DFT results

Formula	Method	Remark	Result
the reaction MoOBr3* → MoOBr2* + Br* on Mo(110)	rev-vdW-DF2	further bonds break past the saddle	d_TS(Mo-Br), breaking bond 2.87 Å; transition-state imaginary-mode wavenumber with immobile slab atoms, sign dropped 22 cm-1; net Bader charge on the adsorbate in the activated complex -1.94 e; zero-point energy correction to the forward activation energy -0.01 eV
reaction MoO2Br2* + SiCl3* → MoO2Br* + SiBrCl3* on Si-terminated hexagonal MoSi2(10-11)	rev-vdW-DF2	the surface itself rearranges; a lower path, on which other bonds change too, may exist; further bonds break past the saddle	d_TS(Mo-Br), breaking bond 2.69 Å; length of the forming Br-Si bond in the transition state 2.74 Å; transition-state imaginary-mode wavenumber with immobile slab atoms, sign dropped 88 cm-1; net Bader charge on the adsorbate in the activated complex -2.46 e; zero-point energy correction to the forward activation energy -0.02 eV
Br loss from adsorbed MoNBr to give MoN* and Br* on β-Mo2N(001) with Mo/N termination	rev-vdW-DF2	the saddle has no imaginary mode on a rigid slab	d_TS(Mo-Br), breaking bond 4.08 Å; net Bader charge on the adsorbate in the activated complex -1.04 e; zero-point energy correction to the forward activation energy -0.02 eV